First-principles data

Crystal	Symmetry	Case	Theory	Atomic volume [Å³ per atom]
tantalum vanadium selenide TaVSe₅	I4mm	under 1 GPa	DFT (PBEsol)	35.3
HfSnSi2O8	I-4m2	-	SevenNet-0+D3(BJ) (machine-learned potential)	10.9
Ir-Co compound IrCo	R-3m	+2.4% axial strain in the [0001] direction	DFT (PBEsol)	12.7
Sc5InN6	C2/m	-	PET-MAD-S 1.6 (machine-learned potential)	11.5